Calculated properties

Formula, Symmetry, Case, Theory, Volume [Å³/atom]
BaSb, P6₃/mmc, -, optPBE-vdW, 43.4
CsCrTe2, R3m, at 1 GPa, MACE-MPA-0 (machine-learned potential), 32.6
Al₂In₃N₃As₂, Cm, -, r²SCAN, 17.5
Al₆TiNi₃Pt₂, Amm2, -, PBEsol, 13.4
GaCr₆Ge, Pm3̄, (001) in-plane biaxial strain of +1.2%, PBEsol, 11.9
MgGeO₂, Cm, -, r²SCAN+rVV10, 13.1
Al₃CoNi₂, P3m1, -, HSE06, 13.0
Ge3Si3N8, R3, -, r²SCAN, 10.4